{"formula": "PtS", "sg": "P42/mmc", "xc": "r2SCAN", "first-order pressure coefficient of the electronic gap [meV/GPa]": 20.8, "calculated derivative of the band gap with respect to ln V [eV]": -2.83, "calculated change in the smallest direct energy gap per unit volumetric strain [eV]": -2.83, "bulk modulus [GPa]": 136}
{"formula": "SrZr(BO3)2", "sg": "R-3", "xc": "r2SCAN", "EFG V_zz (O) [×10²¹ V/m²]": -5.40, "(V_xx − V_yy)/V_zz at the O site": 0.97, "unsigned quadrupole coupling constant (QCC) of O [MHz]": 3.35, "highest zero-field quadrupole resonance frequency of the O nuclei [MHz]": 0.889}
{"formula": "PrRu2Al10", "sg": "Cmcm", "xc": "r2SCAN", "L* value": 81, "a*": 0.00, "b*": 2, "chroma in the CIE L*a*b* colour space": 2}
{"formula": "Ba(NH3)2Br2", "sg": "R-3m", "xc": "r2SCAN+rVV10 shifted to the HSE06 gap", "RI (long-wavelength limit)": 1.75, "high-frequency dielectric constant ε_∞": 3.08, "real refractive index (589 nm)": 1.78, "Δn(λ → ∞)": 0.036, "refractive-index anisotropy at 589 nm": 0.037, "constringence": 38}
{"formula": "Sc3Mg2Ga4", "sg": "C2/m", "xc": "r2SCAN", "elastic modulus c46 [GPa]": 3.2}
{"formula": "Na2PuSnCl8", "sg": "P2/m", "case": "tin-119 Mössbauer spectra", "xc": "r2SCAN", "chemical isomer shift of tin relative to SnO2 or CaSnO3 [mm/s]": 2.83, "Sn Mössbauer ΔE_Q [mm/s]": 0.75, "EFG V_zz (Sn) [×10²¹ V/m²]": -8.78, "(V_xx − V_yy)/V_zz at the Sn site": 0.39}
{"formula": "Sr6In5Al", "sg": "Cmmm", "xc": "r2SCAN", "In 5s PDOS per atom integrated over occupied states": 1.6, "occupied In 5s band centre relative to E_F [eV]": -5.17, "In 5p PDOS per atom integrated over occupied states": 2.6, "occupied In 5p band centre relative to E_F [eV]": -1.22, "Al 3p PDOS per atom integrated over occupied states": 2.6, "occupied Al 3p band centre relative to E_F [eV]": -1.15}
{"formula": "K3Ca2MoO6", "sg": "C2/m", "xc": "r2SCAN+U shifted to the HSE06 gap", "n (E ∥ b, λ = 589 nm)": 1.97, "refractive index approximately perpendicular to (001) at a wavelength of 589 nm": 1.97, "refractive index for 589 nm light polarised at an angle of 8° to the a-axis": 2.18}
{"formula": "Y8Cu2S", "sg": "C2/m", "xc": "r2SCAN", "B_0 [GPa]": 51}
{"formula": "Zr2Te3", "sg": "R-3", "xc": "r2SCAN+rVV10", "shear modulus [GPa]": 38.0, "Young's modulus of elasticity [GPa]": 93.4, "lateral contraction ratio ν": 0.23, "mass per unit volume [g cm⁻³]": 6.62, "bulk modulus [GPa]": 57.6, "A^U": 0.43}
{"formula": "YGaCl4", "sg": "C2/c", "xc": "r2SCAN+rVV10", "minimum Y–Cl interatomic distance [Å]": 2.60, "minimum Ga–Cl interatomic distance [Å]": 2.72}
{"formula": "In4GeSb2Te", "sg": "I-42m", "xc": "r2SCAN+rVV10", "EFG V_zz (Te) [×10²¹ V/m²]": -3.84, "(V_xx − V_yy)/V_zz at the Te site": 0.00}
{"formula": "NaPd4P2", "sg": "Cmmm", "xc": "r2SCAN", "L* value": 79, "a*": 0.00, "b*": 2, "chroma in the CIE L*a*b* colour space": 2}
{"formula": "SrPbO2", "sg": "P21/m", "xc": "r2SCAN+rVV10", "hole eff. mass (17° from [10−1]) [m0]": 0.97, "hole mass along the b-axis [m0]": 5.3, "hole eff. mass (14° from [101]) [m0]": 7.3}
{"formula": "K5RhO4F2", "sg": "Amm2", "xc": "r2SCAN + SOC", "valence-band spin splitting [meV]": 0.00, "spin-orbit-induced spin splitting in the conduction band [meV]": 0.00}
{"formula": "CrV3O9", "sg": "C2/c", "xc": "r2SCAN+U", "ratio of bulk to shear moduli (K/G)": 1.45, "longitudinal sound velocity v_L [km s⁻¹]": 5.34, "transverse speed of sound [km s⁻¹]": 3.20, "mean sound speed [km s⁻¹]": 3.54, "Debye temperature (Θ_D) [K]": 428, "glass limit of κ_lat [W/(m·K)]": 1.1}